First-principles data

DFT-r2SCAN predicts that Zr6RuN4 (space group Cmcm) has a V/N of 14.2 Å³/atom. DFT-r2SCAN predicts that ordered BaIn0.5Ga1.5Sn2 (space group P-4m2) has a minimum Ga–Sn interatomic distance of 2.72 Å, a minimum In–Sn interatomic distance of 2.93 Å and a minimum Ba–Sn interatomic distance of 3.69 Å.